Task: estimate the HSE06 hybrid DFT result for a neutral copper-site vacancy (VCu) (site 2 of 2) in Cu2 In2 S6 Si1 (Cc) (periodic cell with 44 atoms) (remark: doubtful: a hybrid seldom loses a moment, so this one has probably kept a false state from its start).
Answer: calculated largest eigenvalue gap in the neighborhood of the Fermi level 1.468 eV, calculated energy gap between occupied and unoccupied states 0.000 eV, net spin magnetisation per cell 0.000 Bohr magnetons and max. atomic spin moment ms 0.205 Bohr magnetons

Q: What does r2SCAN meta-GGA give for Zn substituting for Ag in LaPt4Ag (F-43m) (1 in 8)?
A: The energy of substitution is -0.30 eV.